Calculated properties

Be2GeSiSb4 [I-4] | r2SCAN | crystal density 5.015 g/cm3 | ⟨d_NN⟩ 2.493 Å | unit-cell edge length a 5.849 Å | c-axis length 11.72 Å | mean bond length between the Sb site and its 4 nearest neighbours 2.538 Å
ordered InP₀.₈Sb₀.₂ [R3m] | r2SCAN | crystal density 4.950 g/cm3 | ⟨d_NN⟩ 2.579 Å | unit-cell edge length a 4.262 Å | c-axis length 52.43 Å | mean bond length between the In site and its 4 nearest neighbours 2.617 Å
Hf₃Sn [P6₃/mmc] | r2SCAN | crystal density 12.65 g/cm3 | ⟨d_NN⟩ 3.116 Å | unit-cell edge length a 6.245 Å | c-axis length 5.086 Å | mean bond length between the Hf site and its 12 nearest neighbours 3.120 Å
CsAlSe₂ [C2/c] | r2SCAN | crystal density 3.790 g/cm3 | ⟨d_NN⟩ 2.747 Å | unit-cell edge length a 7.806 Å | b lattice parameter 12.78 Å | c-axis length 6.051 Å | interaxial angle β in the conventional cell 112.7 deg
USn₃ [Pm3̄m] | PBEsol (remark: not the ground state) | crystal density 10.53 g/cm3 | ⟨d_NN⟩ 3.212 Å | unit-cell edge length a 4.542 Å | mean bond length between the Sn site and its 12 nearest neighbours 3.212 Å; vs experiment: density 9.95 g/cm³ (L12), a = 4.626 Å (Cu3Au type, 298 K, X-ray diffraction)
MgSnO₂ [Imma] | r²SCAN+D3(BJ) | crystal density 4.463 g/cm3 | ⟨d_NN⟩ 2.040 Å | unit-cell edge length a 5.461 Å | b lattice parameter 5.524 Å | c-axis length 8.634 Å | mean bond length between the Mg site and its 4 nearest neighbours 1.989 Å
Ni₃GeS₄ [Amm2] | r2SCAN | crystal density 4.711 g/cm3 | ⟨d_NN⟩ 2.183 Å
Sc₅HfAg₄ [P4/mmm] | r2SCAN | crystal density 6.739 g/cm3 | ⟨d_NN⟩ 2.973 Å | unit-cell edge length a 3.345 Å | c-axis length 18.38 Å | mean bond length between the Ag site and its 8 nearest neighbours 2.953 Å